Simulation summary

- Zn5S3SeTe [Cm], neutral Te-on-S antisite (site 2 of 3), 30-atom cell, from the pure elements: r²SCAN (remark: doubtful: it includes the strain energy of another functional's geometry) E_form 0.77 eV
- Ti3Al3Si2C4 [P3m1, No. 156], neutral Al monovacancy (V_Al) (site 2 of 3), 48 atoms per supercell: GGA-PBEsol avg. 1NN radial relaxation around the defect (+ outward, − inward) 0.051 Å, largest host-atom relaxation distance 0.153 Å
- CsMgF3 [Pm-3m, No. 221], In-on-Mg substitution (In_Mg), 25% In doping: r²SCAN lattice constant a 4.290 Å, mean dopant-site bond length (CN = 6) 2.327 Å, change in average atomic volume 7.694 %
- TeSe5 [P1]: PET-OMAD-S+D3(BJ) (machine-learned potential) (remark: doubtful) ΔH_mix from the P3121 end members Te and Se 0.813 meV/atom